{"compound": "SiO2 on Si(001)", "system": "Si dangling bond (backed by three Si, a centre of the Pb family) near the interface, 0.9 Å into the Si from interface 1, total charge 0, reaction: Si• + H2 → Si-H + H", "method": "r2SCAN + harmonic transition-state theory", "remark": "one path at one site in one model; the released atom ends up bonded, not free; the products have a lower arrangement; only H's modes are counted; no tunnelling; the same calculation in HSE06 missed its lab check", "reverse H/D kinetic isotope effect at 125 °C": 4.5, "reverse H/D kinetic isotope effect at 400 °C": 2.4}
{"compound": "dangling bond of O3≡Si• type near the SiO2/Si0.75Ge0.25(001) interface (Si0.75Ge0.25 strained to Si)", "system": "3.6 Å into the amorphous SiO2 from interface 2, total charge 0, reaction: Si• + H2S → Si-SH + H", "method": "r2SCAN + harmonic transition-state theory", "remark": "one path at one site in one model; only H's modes are counted, with one too many at the saddle; no tunnelling; not checked against measurements", "reverse H/D kinetic isotope effect at 125 °C": 0.9, "reverse H/D kinetic isotope effect at 400 °C": 1.0}
{"compound": "an N vacancy near the interface of HfO2 on GaN(0001)", "system": "6.2 Å into the GaN from interface 2, the N face, (000-1), of GaN against HfO2, total charge +2, reaction: H in the N vacancy → the vacancy + H on a nearby anion", "method": "r2SCAN + harmonic transition-state theory", "remark": "one path at one site in one model; an end point may not be fully relaxed; a higher saddle may be missing; the products have a lower arrangement; only H's modes are counted; no tunnelling; not checked against measurements", "reverse H/D kinetic isotope effect at 125 °C": 4.7, "reverse H/D kinetic isotope effect at 400 °C": 2.6}
{"compound": "regular aluminum–oxygen bond near the interface of amorphous Al2O3 on SnO(001)", "system": "0.4 Å into the amorphous Al2O3 from interface 1, total charge 0, reaction: Al-O + H2 → Al-H + H-O", "method": "r2SCAN+rVV10 + harmonic transition-state theory", "remark": "one path at one site in one model; an end point may not be fully relaxed; may include a change elsewhere in the stack; the products have a lower arrangement; only H's modes are counted, with one too many at the saddle; no tunnelling; not checked against measurements", "reverse H/D kinetic isotope effect at 125 °C": 1.5, "reverse H/D kinetic isotope effect at 400 °C": 1.2}